{"compound": "PtYCa2Sr", "space_group": "P2/m", "system": "potassium dopant on a strontium site, 1-in-6 replacement", "method": "HSE06", "density of electronic states g(E) within roughly 0.4 eV on either side of the Fermi level [states/eV per atom]": 0.643}
{"compound": "ZnNi2Se4", "space_group": "I41/amd", "system": "neutral Zn-on-Ni antisite, 28-atom cell", "method": "r²SCAN+rVV10", "density of electronic states g(E) within roughly 0.4 eV on either side of the Fermi level [states/eV per atom]": 0.548}
{"compound": "Ni2RuW", "space_group": "P4/mmm", "method": "PBEsol", "density of electronic states g(E) within roughly 0.4 eV on either side of the Fermi level [states/eV per atom]": 0.754}
{"compound": "Heusler Co2FeGe", "space_group": "Fm-3m", "system": "platinum dopant on a germanium site, 25% Pt substitution", "method": "PBEsol", "density of electronic states g(E) within roughly 0.4 eV on either side of the Fermi level [states/eV per atom]": 0.761, "spin polarization near the Fermi level [%]": -39.70, "total magnetic moment per cell [μ_B]": 21, "largest local spin magnetic moment μ_spin [μ_B]": 2.833}
{"compound": "ReW3Se8", "space_group": "Pmm2", "system": "niobium dopant on a tungsten site (site 3 of 3), 1-in-6 replacement", "method": "r²SCAN+D3(BJ)", "density of electronic states g(E) within roughly 0.4 eV on either side of the Fermi level [states/eV per atom]": 0.287}
{"compound": "Ga2ZnZr", "space_group": "P4/mmm", "method": "r2SCAN", "density of electronic states g(E) within roughly 0.4 eV on either side of the Fermi level [states/eV per atom]": 0.237, "GH [GPa]": 74.36, "E_VRH [GPa]": 183.2, "stiffness matrix element C11 [GPa]": 211.9, "stiffness matrix element C12 [GPa]": 60.32, "stiffness matrix element C13 [GPa]": 63.53}
{"compound": "Sn2NbS6", "system": "antimony dopant on a tin site in a sheet, 1-in-8 replacement", "method": "PBEsol", "density of electronic states g(E) within roughly 0.4 eV on either side of the Fermi level [states/eV per atom]": 0.206}
{"compound": "Ba2Ti6O13", "space_group": "C2/m", "system": "Rb substituting for Ba, 1 in 4", "method": "HSE06", "density of electronic states g(E) within roughly 0.4 eV on either side of the Fermi level [states/eV per atom]": 0.116}
{"compound": "dimolybdenum carbide", "space_group": "P-31m", "method": "r2SCAN", "density of electronic states g(E) within roughly 0.4 eV on either side of the Fermi level [states/eV per atom]": 0.620}
{"compound": "CuCaO2", "space_group": "Cmcm", "system": "phosphorus dopant on an oxygen site (3-fold site), 1-in-16 replacement", "method": "r²SCAN+D3(BJ)", "density of electronic states g(E) within roughly 0.4 eV on either side of the Fermi level [states/eV per atom]": 0.234}
{"compound": "Ga2InPtLa", "space_group": "P4/nmm", "system": "neutral platinum vacancy, 30-atom supercell", "method": "MVS", "density of electronic states g(E) within roughly 0.4 eV on either side of the Fermi level [states/eV per atom]": 0.393}
{"compound": "ScGe3", "space_group": "Cmcm", "method": "PBEsol", "density of electronic states g(E) within roughly 0.4 eV on either side of the Fermi level [states/eV per atom]": 0.345}
{"compound": "IrLaSiN", "space_group": "P4/nmm", "system": "lead dopant on an iridium site, 1-in-8 replacement", "method": "PBEsol", "density of electronic states g(E) within roughly 0.4 eV on either side of the Fermi level [states/eV per atom]": 0.349}
{"compound": "WC-type zirconium monotelluride", "system": "strontium dopant on a zirconium site, 1-in-18 replacement", "method": "PBEsol", "density of electronic states g(E) within roughly 0.4 eV on either side of the Fermi level [states/eV per atom]": 0.434}
{"compound": "ordered Hf0.6Zr0.4S1.2Te0.8", "space_group": "Cm", "method": "rev-vdW-DF2", "density of electronic states g(E) within roughly 0.4 eV on either side of the Fermi level [states/eV per atom]": 0.233}
{"compound": "In8CuAgNi2", "space_group": "P422", "method": "BEEF-vdW", "density of electronic states g(E) within roughly 0.4 eV on either side of the Fermi level [states/eV per atom]": 0.444}
{"compound": "SrAuZnGa2", "space_group": "I-4m2", "system": "neutral Au vacancy, 25-atom cell", "method": "r2SCAN", "density of electronic states g(E) within roughly 0.4 eV on either side of the Fermi level [states/eV per atom]": 0.423}
{"compound": "V6Mo", "space_group": "P-1", "method": "r²SCAN-L", "density of electronic states g(E) within roughly 0.4 eV on either side of the Fermi level [states/eV per atom]": 1.424}
{"compound": "Mo4W3", "space_group": "I4/mmm", "system": "neutral molybdenum vacancy (site 1 of 2), 35-atom supercell", "method": "HSE06", "density of electronic states g(E) within roughly 0.4 eV on either side of the Fermi level [states/eV per atom]": 0.429}
{"compound": "In2Au2Co", "space_group": "P3m1", "system": "lithium dopant on a gold site (11-fold site), 1-in-12 replacement", "method": "HSEsol", "density of electronic states g(E) within roughly 0.4 eV on either side of the Fermi level [states/eV per atom]": 0.249, "largest local spin magnetic moment μ_spin [μ_B]": 2.040}
{"compound": "gamma-trititanium pentoxide", "space_group": "C2/c", "system": "aluminum dopant on an oxygen site (site 1 of 3), 1-in-20 replacement", "method": "PBEsol", "remark": "doubtful: the average over energy may be far from the value at the Fermi level itself, and can even change the other way", "density of electronic states g(E) within roughly 0.4 eV on either side of the Fermi level [states/eV per atom]": 0.565}
{"compound": "Al3Cu2", "space_group": "P-3m1", "system": "cobalt dopant on a copper site, 1-in-12 replacement", "method": "LDA", "density of electronic states g(E) within roughly 0.4 eV on either side of the Fermi level [states/eV per atom]": 0.269}
{"compound": "IrRuY4", "space_group": "C2/c", "method": "LDA", "density of electronic states g(E) within roughly 0.4 eV on either side of the Fermi level [states/eV per atom]": 0.845}
{"compound": "Cu2GeS2Se", "space_group": "Imm2", "system": "tin dopant on a germanium site, 1-in-5 replacement", "method": "N12", "density of electronic states g(E) within roughly 0.4 eV on either side of the Fermi level [states/eV per atom]": 0.098}